Simulation summary

Formula  Symmetry  System  Method  Remark  Result
monoclinic HfO2  P21/c  W on Hf's site next to Y on Hf's site, charge 0, spin 1/2, about C1 symmetry, nucleus: O with 1 W at 1.92 Å, 1 Hf at 2.10 Å and 1 Y at 2.34 Å, 1.92 Å from the atom with the most spin  r2SCAN on HSE06 geometries  in a test radical the isotropic part was over 25% off the all-electron value  ¹⁷O A_iso -3.16 MHz; anisotropic ¹⁷O hyperfine coupling constant b (A∥ = a + 2b) -7.04 MHz
α-aluminum(III) oxide  -  pair made of substitutional C on the O site and substitutional Si on the Al site, charge 0, spin 1/2, about C1 symmetry, nucleus: O with 4 Al at 1.85 to 1.97 Å, 2.74 Å from the atom with the most spin  PBEsol on HSE06 geometries  -  ¹⁷O A_iso -22.3 MHz; anisotropic ¹⁷O hyperfine coupling constant b (A∥ = a + 2b) -5.75 MHz; ¹⁷O quadrupole coupling constant 2.16 MHz; spin-up minus spin-down electron count in the atom's Voronoi cell 0.040 electrons